Computed values

[HSE] ScAgS₂O₈ [C2/m, #12]: calculated band gap = 5.2 eV
[r²SCAN+D3(BJ)] TaMoSSe₃ [P3̄m1, #164], at 8 GPa: calculated band gap = 0.0 eV
[DD-r²SCANH] Al5Ga3N8 [C222]: calculated band gap = 4.3 eV
[HSE03] MnFe₈Ni₃ [Pmmm, #47]: calculated band gap = 0.0 eV